Task: estimate the DFT-r2SCAN result for VCuBe4 [R-3m].
Answer: formation enthalpy -0.2 eV/atom

Task: estimate the r2SCAN+rVV10 result for Ba2HOI [Cmme, orthorhombic].
Answer: formation enthalpy -2.1 eV/atom

Task: estimate the DFT-r2SCAN result for UScB4 [P6/mmm].
Answer: formation enthalpy -0.7 eV/atom

Task: estimate the r2SCAN+rVV10 result for Li2Zn2Ga3P5 [I-4m2].
Answer: formation enthalpy -0.5 eV/atom

Task: estimate the DFT-r2SCAN result for MgPdAl [P4/nmm].
Answer: formation enthalpy -0.5 eV/atom

Q: What does DFT-r2SCAN give for Zn3SiO5 [C2]?
A: The formation enthalpy is -2.0 eV/atom.

Task: estimate the DFT-r2SCAN result for InRhNbLi [F-43m, cubic].
Answer: formation enthalpy -0.4 eV/atom

Task: estimate the DFT-HSE06 result for alpha-cadmium diphosphide.
Answer: formation enthalpy -0.2 eV/atom

Task: estimate the optB86b-vdW result for GeCl2 [P21/c].
Answer: formation enthalpy -0.9 eV/atom

Task: estimate the DFT-PBE result for BeNbSi [P-6m2, hexagonal].
Answer: formation enthalpy -0.4 eV/atom

Task: estimate the DFT-r2SCAN result for nickel monophosphide (NiP) [Pbca, orthorhombic].
Answer: formation enthalpy -0.5 eV/atom

Task: estimate the DFT-r2SCAN result for SiAsH [P3m1, trigonal].
Answer: formation enthalpy 0.0 eV/atom

Q: What does r2SCAN+rVV10 give for Ti2O2N [P-3m1]?
A: The formation enthalpy is -2.7 eV/atom.

Task: estimate the DFT-r2SCAN result for CaLaAgCd [P4mm].
Answer: formation enthalpy -0.3 eV/atom

Q: What does DFT-r2SCAN give for Sr2CO3F2 [Cm, monoclinic]?
A: The formation enthalpy is -3.1 eV/atom.

Q: What does r2SCAN+rVV10 give for ThNb2Ge2C [P4/mmm]?
A: The formation enthalpy is -0.6 eV/atom.